{"formula": "monoclinic NaTaOCl4", "sg": "C2/m", "case": "free-standing 2D crystal, layer number N = 1", "xc": "optB88-vdW", "electron affinity [eV]": 5.10}
{"formula": "monoclinic In2GaP2Sb(0 1 0) surface", "sg": "Cm", "case": "film 6.3 angstroms in thickness", "xc": "optB88-vdW", "electron affinity [eV]": 4.70}